Calculations on LaY$_2$Ag$_6$ (space group P6/mmm) with r²SCAN yield a La 5d electron count per atom (filled states) of 2.4, a La 5d-band center vs. E$_F$ (occupied states) of -2.13 eV, a La 4f electron count per atom (filled states) of 0.2, a La 4f-band center vs. E$_F$ (occupied states) of -1.89 eV, an Y 4d electron count per atom (filled states) of 2.1 and an Y 4d-band center vs. E$_F$ (occupied states) of -1.99 eV.
Calculations on Ti$_6$CoAs$_2$ (space group P$\bar{6}$2m) with r²SCAN yield a Ti 3d electron count per atom (filled states) of 3.0, a Ti 3d-band center vs. E$_F$ (occupied states) of -1.61 eV, a Co 3d electron count per atom (filled states) of 7.9, a Co 3d-band center vs. E$_F$ (occupied states) of -2.28 eV, an As 4s electron count per atom (filled states) of 1.5 and an As 4s-band center vs. E$_F$ (occupied states) of -11.98 eV.
With r²SCAN, we obtain for La$_2$AgAuSi$_2$ (space group P$\bar{6}$m2) a La 5d electron count per atom (filled states) of 2.0, a La 5d-band center vs. E$_F$ (occupied states) of -2.70 eV, a La 4f electron count per atom (filled states) of 0.2, a La 4f-band center vs. E$_F$ (occupied states) of -1.92 eV, an Ag 4d electron count per atom (filled states) of 9.7 and an Ag 4d-band center vs. E$_F$ (occupied states) of -5.59 eV.
Calculations on C$_6$H$_5$Cl$_3$KNO$_5$Ru (space group P$\bar{1}$) with r2SCAN+rVV10 yield a K 3p electron count per atom (filled states) of 6.0, a barycentre of the filled part of the K 3p band referenced to the valence band edge E$_v$ of -12.06 eV, a Ru 4d electron count per atom (filled states) of 6.2, a barycentre of the filled part of the Ru 4d band referenced to the valence band edge E$_v$ of -2.85 eV, a C 2p electron count per atom (filled states) of 2.4 and a barycentre of the filled part of the C 2p band referenced to the valence band edge E$_v$ of -5.85 eV.
Calculations on ScNiIr$_2$B (space group P4/mmm) with r²SCAN yield a B 2p electron count per atom (filled states) of 2.7 and a B 2p-band center vs. E$_F$ (occupied states) of -5.56 eV.
With r2SCAN+rVV10, we obtain for Ag1 Cl6 Cs1 Os1 (space group C2) a Cs 5p electron count per atom (filled states) of 6.0, a barycentre of the filled part of the Cs 5p band referenced to the valence band edge E$_v$ of -7.88 eV, an Ag 4d electron count per atom (filled states) of 9.9, a barycentre of the filled part of the Ag 4d band referenced to the valence band edge E$_v$ of -2.21 eV, an Os 5d electron count per atom (filled states) of 6.0 and a barycentre of the filled part of the Os 5d band referenced to the valence band edge E$_v$ of -3.55 eV.
With r²SCAN, we obtain for LaNi$_3$GaB (space group P6/mmm) a Ga 4s electron count per atom (filled states) of 1.1, a Ga 4s-band center vs. E$_F$ (occupied states) of -7.19 eV, a Ga 4p electron count per atom (filled states) of 2.3, a Ga 4p-band center vs. E$_F$ (occupied states) of -3.35 eV, a B 2p electron count per atom (filled states) of 2.7 and a B 2p-band center vs. E$_F$ (occupied states) of -4.19 eV.
With r²SCAN, we obtain for Rh$_2$IrIn$_3$ (space group Cmmm) a Rh 4d electron count per atom (filled states) of 8.5, a Rh 4d-band center vs. E$_F$ (occupied states) of -2.61 eV, an Ir 5d electron count per atom (filled states) of 8.2, an Ir 5d-band center vs. E$_F$ (occupied states) of -2.89 eV, an In 5s electron count per atom (filled states) of 0.9 and an In 5s-band center vs. E$_F$ (occupied states) of -7.23 eV.
Calculations on LaCuAu (space group P$\bar{6}$m2) with r²SCAN yield an Au 5d electron count per atom (filled states) of 9.6 and an Au 5d-band center vs. E$_F$ (occupied states) of -5.12 eV.
With r²SCAN, we obtain for LaTiSn (space group P4/nmm) a Sn 5s electron count per atom (filled states) of 1.4, a Sn 5s-band center vs. E$_F$ (occupied states) of -7.32 eV, a Sn 5p electron count per atom (filled states) of 3.2 and a Sn 5p-band center vs. E$_F$ (occupied states) of -1.97 eV.
Calculations on eta-carbide W$_6$Co$_6$C with r²SCAN yield a W 5d electron count per atom (filled states) of 5.0, a W 5d-band center vs. E$_F$ (occupied states) of -3.15 eV, a Co 3d electron count per atom (filled states) of 7.7, a Co 3d-band center vs. E$_F$ (occupied states) of -2.85 eV, a C 2p electron count per atom (filled states) of 3.3 and a C 2p-band center vs. E$_F$ (occupied states) of -5.54 eV.
With r²SCAN, we obtain for Sc$_3$ZrTi$_2$N$_6$ (space group C2/m) a Sc 3d electron count per atom (filled states) of 1.5, a Sc 3d-band center vs. E$_F$ (occupied states) of -4.12 eV, a Zr 4d electron count per atom (filled states) of 2.3, a Zr 4d-band center vs. E$_F$ (occupied states) of -4.65 eV, a Ti 3d electron count per atom (filled states) of 2.4 and a Ti 3d-band center vs. E$_F$ (occupied states) of -3.82 eV.
With r²SCAN, we obtain for ZrTiSi$_4$ (space group Amm2) a Zr 4d electron count per atom (filled states) of 3.4, a Zr 4d-band center vs. E$_F$ (occupied states) of -3.01 eV, a Ti 3d electron count per atom (filled states) of 3.2, a Ti 3d-band center vs. E$_F$ (occupied states) of -2.55 eV, a Si 3p electron count per atom (filled states) of 2.8 and a Si 3p-band center vs. E$_F$ (occupied states) of -4.30 eV.
Calculations on C$_{14}$H$_{10}$CdN$_{12}$S$_2$ (space group P2$_1$/c) with r2SCAN+rVV10 yield a Cd 4d electron count per atom (filled states) of 10, a barycentre of the filled part of the Cd 4d band referenced to the valence band edge E$_v$ of -7.06 eV, a C 2p electron count per atom (filled states) of 2.5, a barycentre of the filled part of the C 2p band referenced to the valence band edge E$_v$ of -5.43 eV, a N 2p electron count per atom (filled states) of 3.2 and a barycentre of the filled part of the N 2p band referenced to the valence band edge E$_v$ of -4.46 eV.
Calculations on NbVNiRh (space group Pmmm) with r²SCAN yield a Rh 4d electron count per atom (filled states) of 8.2 and a Rh 4d-band center vs. E$_F$ (occupied states) of -3.35 eV.
Calculations on LaNi2Sn (space group Pmma) with r²SCAN yield a Sn 5s electron count per atom (filled states) of 1.4, a Sn 5s-band center vs. E$_F$ (occupied states) of -7.67 eV, a Sn 5p electron count per atom (filled states) of 2.9 and a Sn 5p-band center vs. E$_F$ (occupied states) of -2.68 eV.